DFT results

| formula | space group | system | method | remark | formation enthalpy [eV] |
|---|---|---|---|---|---|
| CNbTa₃ | P1̄, no. 2 | neutral Ta-site vacancy (V(Ta)) (site 2 of 3), supercell size: 30 atoms, reference: pure elements | DFT-r2SCAN | - | 4.26 |
| Hf₅N₆Y | C2/m, no. 12 | neutral N self-interstitial (Nᵢ), supercell size: 36 atoms, reference: pure elements | DFT-PBEsol | doubtful | 2.60 |
| Co4NiCu | R3 | neutral C interstitial, 24-atom cell, from the pure elements | DFT-r2SCAN | doubtful | 1.59 |
| AlAs₆In₅ | C2, no. 5 | neutral In-site vacancy (V(In)) (site 1 of 5), supercell size: 36 atoms, reference: pure elements | PET-OMat-S+D3(BJ) (machine-learned potential) | - | 3.07 |
| PtSnTe | Pca2₁, no. 29 | neutral antisite Pt on the Te sublattice (Pt(Te)), supercell size: 24 atoms, reference: pure elements | MACE-MPA-0 (machine-learned potential) | - | 1.72 |
| CoNiPtSi₆ | P3m1, no. 156 | neutral Ni-site vacancy (V(Ni)), supercell size: 36 atoms, reference: pure elements | DFT (LDA) | doubtful: it includes the strain energy of another functional's geometry | 2.92 |
| Cs₂Sb₂Ti | Ibam, no. 72 | neutral Sb-site vacancy (V(Sb)), supercell size: 30 atoms, reference: pure elements | DFT-PBEsol | - | 2.64 |
| Mg3Sc4Hf | P4/mmm | neutral Sc vacancy (next to 4 Hf, 4 Mg and 4 Sc), 32-atom cell, from the pure elements | DFT-r2SCAN | - | 2.21 |
| O₆ThTiZr | Cm, no. 8 | neutral Th-site vacancy (V(Th)), supercell size: 36 atoms, reference: pure elements | DFT-r2SCAN | - | 19.29 |
| GePdPt₂ | Fmmm, no. 69 | neutral Pt-site vacancy (V(Pt)) (13-fold site), supercell size: 32 atoms, reference: pure elements | optB88-vdW | doubtful: it includes the strain energy of another functional's geometry | 0.28 |
| Ga₂PdPtZr₂ | P6̄m2, no. 187 | neutral Ga-site vacancy (V(Ga)) (next to 3 Pt), supercell size: 36 atoms, reference: pure elements | DFT-HSE06 | doubtful: it includes the strain energy of another functional's geometry | 2.74 |
| ordered ScSe₀.₂₅S₀.₇₅ | Cmmm, no. 65 | neutral antisite S on the Se sublattice (S(Se)), supercell size: 32 atoms, reference: pure elements | DFT (LDA) | doubtful: it includes the strain energy of another functional's geometry | -0.57 |
| Ag₄CuIn | Cm, no. 8 | neutral In-site vacancy (V(In)) (12-fold site), supercell size: 36 atoms, reference: pure elements | DFT-PBEsol | - | 0.66 |
| AuInSb | P3m1, no. 156 | neutral Au-site vacancy (V(Au)), supercell size: 27 atoms, reference: pure elements | SevenNet-l3i5 (machine-learned potential) | doubtful: it relaxed to a cell whose proportions differ from the given one's by over 8% | 0.67 |
| Co₃La₇Y | P3, no. 143 | neutral La-site vacancy (V(La)) (site 2 of 3), supercell size: 33 atoms, reference: pure elements | DFT-r2SCAN | doubtful: this method may have relaxed the cell to another structure than the given one | 1.41 |
| IrSi₃Th | I4mm, no. 107 | neutral antisite Si on the Ir sublattice (Si(Ir)), supercell size: 25 atoms, reference: pure elements | r2SCAN+SOC | - | 4.43 |
| AlC₃Ta₂Zr₂ | P3m1, no. 156 | neutral Al-site vacancy (V(Al)) (next to 6 Al and 6 Zr), supercell size: 48 atoms, reference: pure elements | DFT-HSE06 | doubtful: it includes the strain energy of another functional's geometry | 3.46 |
| BaMg₁₁Zn | C2/m, no. 12 | neutral Ba-site vacancy (V(Ba)), supercell size: 52 atoms, reference: pure elements | optB88-vdW | doubtful: it includes the strain energy of another functional's geometry | 2.68 |
| AsBi₃S₃ | P2₁/m, no. 11 | neutral antisite Bi on the S sublattice (Bi(S)) (site 2 of 3), supercell size: 28 atoms, reference: pure elements | PET-OMat-S (machine-learned potential) | - | 1.38 |
| AgIn₂Sc₃ | P4/mmm, no. 123 | neutral Ag-site vacancy (V(Ag)), supercell size: 24 atoms, reference: pure elements | DFT-r2SCAN | - | 1.34 |
| Pd4GaAl3 | R3 | neutral Al-on-Ga antisite, 32-atom cell, from the pure elements | DFT-HSE06 | doubtful: it includes the strain energy of another functional's geometry | -0.51 |
| Ga₂N₄ScY | P2/m, no. 10 | neutral Sc-site vacancy (V(Sc)), supercell size: 32 atoms, reference: pure elements | PET-OMat-S+D3(BJ) (machine-learned potential) | - | 8.27 |
| HfIr₂Sc₂ | P3̄m1, no. 164 | neutral B interstitial defect (Bᵢ), supercell size: 45 atoms, reference: pure elements | DFT-HSE06 | doubtful: it includes the strain energy of another functional's geometry | 1.02 |
| ordered Ga₀.₂₅Al₀.₇₅Sb | Amm2, no. 38 | neutral Sb-site vacancy (V(Sb)) (next to 2 Al and 2 Ga), supercell size: 32 atoms, reference: pure elements | DFT-HSE06 | doubtful: it includes the strain energy of another functional's geometry | 3.82 |
| antifluorite Li₂S | - | neutral Li-site vacancy (V(Li)), supercell of 48 atoms, under sulfur-rich conditions | PET-OMat-S (machine-learned potential) | - | 0.51 |
| AsMo₂S₂ | P1̄, no. 2 | neutral As-site vacancy (V(As)), supercell size: 30 atoms, reference: pure elements | DFT-PBEsol | - | 1.96 |
| MnO₆SnY₂ | R3, no. 146 | neutral H interstitial defect (Hᵢ), supercell size: 40 atoms, reference: pure elements | DFT-PBEsol | - | 1.22 |
| ordered Sn₀.₁₂₅Ge₀.₆₂₅Si₀.₂₅ | Pmm2, no. 25 | neutral Sn-site vacancy (V(Sn)), supercell size: 32 atoms, reference: pure elements | DFT-PBEsol | - | 2.54 |
| NaScBi2O6 | R3 | neutral Sc-on-Bi antisite (site 2 of 2), 30-atom cell, from the pure elements | MACE-MPA-0+D3(BJ) (machine-learned potential) | - | -5.33 |
| Au₃BiMg₄ | R3̄m, no. 166 | neutral Au-site vacancy (V(Au)) (7-fold site), supercell size: 32 atoms, reference: pure elements | MACE-MPA-0 (machine-learned potential) | - | 0.92 |
| Al₄Ga₃P₇ | R3, no. 146 | neutral Ga-site vacancy (V(Ga)), supercell size: 28 atoms, reference: pure elements | DFT (LDA) | doubtful: it includes the strain energy of another functional's geometry | 4.97 |
| AuLa₂Pt₃Si₄ | P4̄m2, no. 115 | neutral antisite Pt on the Si sublattice (Pt(Si)) (site 1 of 3), supercell size: 30 atoms, reference: pure elements | r2SCAN+rVV10 | - | 1.36 |